Simulation summary

* AuBiCl4 (C2/m): DFT (PBEsol) electron band mass 0.69 m0
* SnGeSi4N8 (Pm), +1.5% biaxial strain in the (001) plane: GFN1-xTB (tight binding) electron band mass 1.41 m0
* Pb2SnTiO6 (Fm-3m), at 4.5 GPa: DFT (PBEsol) electron band mass 0.27 m0
* HfSi5N8 (I-4): rev-vdW-DF2 electron band mass 0.78 m0
* cubic indium digermanate, +3.6% biaxial strain in the (001) plane, other dimensions held: GLLB-SC electron band mass 0.21 m0
* Ga3AlN4 (P3m1), -1.6% uniaxial strain along [0001]: PBEsol+D3 electron band mass 0.21 m0
* ZnZrI6 (R3), +4.5% shear strain between [11-20] and [1-100]: DFT (LDA) (remark: doubtful) electron band mass 0.55 m0
* Si2GeO6 (C222), -1.6% biaxial strain in the (001) plane: BLYP electron band mass 1.23 m0
* HfTi2GeO8 (Imm2), on the lattice of HfSn2GeO8: PBE+U electron band mass 0.72 m0
* Ga3Al2N5 (R3m), +1.5% biaxial strain in the (0001) plane, other dimensions held: DFT (r2SCAN) electron band mass 0.22 m0
* InGaO3 (R-3), +1.6% biaxial strain in the (0001) plane: DFT (PBEsol) electron band mass 0.17 m0
* Ga3AlO6 (Cm), +1.5% shear strain between [100] and [010]: DFT (PBE) electron band mass 0.26 m0